When a surface O atom (bonded to H and 2 Zn; accepting an H bond from O; 0.1 Å above the adsorbate-free surface's top heavy atom) beside reacted HF (split into F (on Zn) and H (on O)) on hydroxylated (0001) slab of wurtzite ZnO (bridging OH: 5.6 nm⁻²) (coverage 0.92 per nm²) is calculated with r2SCAN ΔSCF on r2SCAN+rVV10 geometries (remark: its lab check passed, but had no case like this; the slab has an unscreened polarization field; other products may be lower), the ΔBE_final(O 1s) vs. substrate peak is 1.09 eV.